{"compound": "Rh2Ge/CdZnTe2(001) Schottky junction", "method": "r2SCAN with HSE06 band edges", "remark": "this method failed a lab check: a barrier's change between two contacts on one III–V crystal; this method failed a lab check: a barrier's change between two nitrides or other such compounds on Si or Ge", "electron Schottky barrier [eV]": 0.949, "hole Schottky barrier [eV]": 0.528}
{"compound": "film of TiN(100) on ErNiSb(110)", "method": "r2SCAN+rVV10", "shortest interatomic distance across the interface [Å]": 1.87, "interface dipole potential step ΔV [eV]": -0.971}